Computed values

formula; case; theory; remark; total ionization cross section at an incident electron energy of 8 eV [Å²]; total ionization cross section at an incident electron energy of 10 eV [Å²]; total ionization cross section at an incident electron energy of 12 eV [Å²]; total ionization cross section at an incident electron energy of 15 eV [Å²]; total ionization cross section at an incident electron energy of 20 eV [Å²]; total ionization cross section at an incident electron energy of 30 eV [Å²]
gaseous NiCp(allyl); name: (allyl)(cyclopentadienyl)nickel; binary-encounter-Bethe (BEB) theory on Hartree-Fock orbitals with an ωB97M-V threshold; "not checked against measurements; its ionization threshold is unsure; Hartree-Fock's electronic state may differ from DFT's"; 0.260; 1.00; 1.99; 3.63; 7.20; 12.9
gaseous TiF(NH3); name: amminefluorotitanium; binary-encounter-Bethe (BEB) theory on Hartree-Fock orbitals with an ωB97M-V threshold; "not checked against measurements; Hartree-Fock's electronic state may differ from DFT's; a ground state's spin is unsure"; 0.858; 1.51; 2.10; 2.82; 4.15; 6.13
gaseous IrCp(C2H4)(CO); name: carbonyl(cyclopentadienyl)(ethylene)iridium; binary-encounter-Bethe (BEB) theory on Hartree-Fock orbitals with an ωB97M-V threshold; "not checked against measurements; Hartree-Fock's electronic state may differ from DFT's"; 0.0942; 0.630; 1.75; 4.00; 8.60; 16.0
gaseous GaCl2(NMe3); name: dichloro(trimethylamine)gallium; binary-encounter-Bethe (BEB) theory on Hartree-Fock orbitals with an ωB97M-V threshold; not checked against measurements; 0.0597; 0.364; 0.757; 2.66; 6.76; 12.8
gaseous Nb(SH)4; name: tetrakis(sulfanyl)niobium; binary-encounter-Bethe (BEB) theory on Hartree-Fock orbitals with an ωB97M-V threshold; "not checked against measurements; Hartree-Fock's electronic state may differ from DFT's"; 0.0154; 0.329; 1.18; 4.17; 9.23; 15.2
gaseous Mg(SH); name: (sulfanyl)magnesium; binary-encounter-Bethe (BEB) theory on Hartree-Fock orbitals with an ωB97M-V threshold; not checked against measurements; 0.242; 0.944; 2.04; 3.62; 5.59; 7.44
gaseous Ru(EtCp)(CO); name: carbonyl(ethylcyclopentadienyl)ruthenium; binary-encounter-Bethe (BEB) theory on Hartree-Fock orbitals with an ωB97M-V threshold; "not checked against measurements; Hartree-Fock's electronic state may differ from DFT's"; 0.258; 0.812; 1.98; 4.10; 8.77; 16.1
gaseous SnH2(SiH3); name: dihydrido(silyl)tin; binary-encounter-Bethe (BEB) theory on Hartree-Fock orbitals with an ωB97M-V threshold; not checked against measurements; 0.0264; 0.459; 1.08; 2.67; 5.19; 8.24
gaseous MoF; name: molybdenum monofluoride; binary-encounter-Bethe (BEB) theory on Hartree-Fock orbitals with an ωB97M-V threshold; "not checked against measurements; Hartree-Fock's electronic state may differ from DFT's"; 0.0138; 0.342; 0.814; 1.61; 2.92; 4.57
gaseous W(PH3); name: (phosphine)tungsten; binary-encounter-Bethe (BEB) theory on Hartree-Fock orbitals with an ωB97M-V threshold; "not checked against measurements; its ionization threshold is unsure; Hartree-Fock's electronic state may differ from DFT's; a ground state's spin is unsure"; 0.752; 1.94; 3.27; 4.94; 7.39; 10.1
gaseous Se(iPr)2; name: diisopropylselenium; binary-encounter-Bethe (BEB) theory on Hartree-Fock orbitals with an ωB97M-V threshold; not checked against measurements; 0.0237; 0.679; 1.52; 3.38; 7.88; 14.4
gaseous SiMeI2; name: diiodo(methyl)silicon; binary-encounter-Bethe (BEB) theory on Hartree-Fock orbitals with an ωB97M-V threshold; not checked against measurements; 0.0359; 0.403; 1.81; 4.69; 8.82; 13.6
gaseous Rh(chd); name: (1,3-cyclohexadiene)rhodium; binary-encounter-Bethe (BEB) theory on Hartree-Fock orbitals with an ωB97M-V threshold; "not checked against measurements; Hartree-Fock's electronic state may differ from DFT's"; 0.473; 1.18; 2.31; 4.61; 8.85; 14.9
gaseous Ta(SH); name: (sulfanyl)tantalum; binary-encounter-Bethe (BEB) theory on Hartree-Fock orbitals with an ωB97M-V threshold; "not checked against measurements; Hartree-Fock's electronic state may differ from DFT's; a ground state's spin is unsure"; 0.177; 0.918; 2.01; 3.84; 6.24; 8.71
gaseous Ir(dmae); name: (2-dimethylaminoethoxo)iridium; binary-encounter-Bethe (BEB) theory on Hartree-Fock orbitals with an ωB97M-V threshold; "not checked against measurements; Hartree-Fock's electronic state may differ from DFT's"; 0.632; 1.75; 3.07; 5.25; 9.49; 15.8
gaseous Mo(allyl)2; name: bis(allyl)molybdenum; binary-encounter-Bethe (BEB) theory on Hartree-Fock orbitals with an ωB97M-V threshold; "not checked against measurements; Hartree-Fock's electronic state may differ from DFT's; a ground state's spin is unsure"; 0.194; 1.00; 2.42; 4.79; 9.19; 15.4
gaseous Mo(iPrCp); name: (isopropylcyclopentadienyl)molybdenum; binary-encounter-Bethe (BEB) theory on Hartree-Fock orbitals with an ωB97M-V threshold; "not checked against measurements; Hartree-Fock's electronic state may differ from DFT's"; 0.841; 1.90; 3.27; 5.65; 10.6; 17.6
gaseous Rh(MeCp)(C2H4)2; name: bis(ethylene)(methylcyclopentadienyl)rhodium; binary-encounter-Bethe (BEB) theory on Hartree-Fock orbitals with an ωB97M-V threshold; "not checked against measurements; Hartree-Fock's electronic state may differ from DFT's"; 0.184; 0.900; 2.23; 5.00; 10.9; 20.0
gaseous AlH(NiPr2); name: (diisopropylamido)hydridoaluminium; binary-encounter-Bethe (BEB) theory on Hartree-Fock orbitals with an ωB97M-V threshold; not checked against measurements; 0.240; 0.814; 1.50; 3.36; 8.11; 15.0
gaseous Co(CO)(NO)(SMe2); name: carbonyl(dimethyl sulfide)(nitrosyl)cobalt; binary-encounter-Bethe (BEB) theory on Hartree-Fock orbitals with an ωB97M-V threshold; "not checked against measurements; its ionization threshold is unsure; Hartree-Fock's electronic state may differ from DFT's; spin-contaminated"; 0.145; 0.386; 0.794; 1.74; 4.37; 9.33
gaseous SnF; name: tin monofluoride; binary-encounter-Bethe (BEB) theory on Hartree-Fock orbitals with an ωB97M-V threshold; not checked against measurements; 0.176; 0.660; 1.08; 1.74; 2.80; 4.14
gaseous SiCl2(NEtMe); name: dichloro(ethylmethylamido)silicon; binary-encounter-Bethe (BEB) theory on Hartree-Fock orbitals with an ωB97M-V threshold; not checked against measurements; 0.0494; 0.327; 0.722; 2.24; 6.43; 12.6
gaseous CoEt(CO)3; name: tricarbonyl(ethyl)cobalt; binary-encounter-Bethe (BEB) theory on Hartree-Fock orbitals with an ωB97M-V threshold; "not checked against measurements; its ionization threshold is unsure; Hartree-Fock's electronic state may differ from DFT's"; 0.0787; 0.464; 0.919; 1.74; 3.89; 8.62
gaseous Ir(C5Me5); name: (pentamethylcyclopentadienyl)iridium; binary-encounter-Bethe (BEB) theory on Hartree-Fock orbitals with an ωB97M-V threshold; "not checked against measurements; Hartree-Fock's electronic state may differ from DFT's; a ground state's spin is unsure"; 0.868; 1.91; 3.46; 6.06; 12.3; 21.4
gaseous TiF(NH2); name: amidofluorotitanium; binary-encounter-Bethe (BEB) theory on Hartree-Fock orbitals with an ωB97M-V threshold; "not checked against measurements; Hartree-Fock's electronic state may differ from DFT's"; 0.0982; 0.337; 0.695; 1.34; 2.70; 4.71
gaseous NbMe; name: methylniobium; binary-encounter-Bethe (BEB) theory on Hartree-Fock orbitals with an ωB97M-V threshold; "not checked against measurements; Hartree-Fock's electronic state may differ from DFT's"; 0.373; 1.22; 2.34; 3.84; 6.01; 8.34
gaseous Ni(MeCp)2; name: bis(methylcyclopentadienyl)nickel; binary-encounter-Bethe (BEB) theory on Hartree-Fock orbitals with an ωB97M-V threshold; "not checked against measurements; Hartree-Fock's electronic state may differ from DFT's"; 0.373; 1.44; 2.93; 5.27; 10.9; 19.5
gaseous Mo(C4H6)(CO)2; name: (butadiene)dicarbonylmolybdenum; binary-encounter-Bethe (BEB) theory on Hartree-Fock orbitals with an ωB97M-V threshold; "not checked against measurements; Hartree-Fock's electronic state may differ from DFT's"; 0.181; 1.13; 2.34; 4.21; 7.96; 14.0
gaseous GaMe2(NMe2); name: (dimethylamido)dimethylgallium; binary-encounter-Bethe (BEB) theory on Hartree-Fock orbitals with an ωB97M-V threshold; not checked against measurements; 0.0215; 0.425; 1.01; 2.31; 6.04; 11.4
gaseous NbMe4; name: tetramethylniobium; binary-encounter-Bethe (BEB) theory on Hartree-Fock orbitals with an ωB97M-V threshold; "not checked against measurements; Hartree-Fock's electronic state may differ from DFT's"; 0.204; 0.468; 1.13; 2.82; 7.07; 12.6
gaseous AlCl2(AsH3); name: (arsine)dichloroaluminium; binary-encounter-Bethe (BEB) theory on Hartree-Fock orbitals with an ωB97M-V threshold; not checked against measurements; 0.149; 0.602; 1.04; 2.88; 6.59; 11.1
gaseous ZnEt2(NHMe2); name: (dimethylamine)diethylzinc; binary-encounter-Bethe (BEB) theory on Hartree-Fock orbitals with an ωB97M-V threshold; not checked against measurements; 0.0131; 0.516; 1.19; 3.09; 7.78; 14.9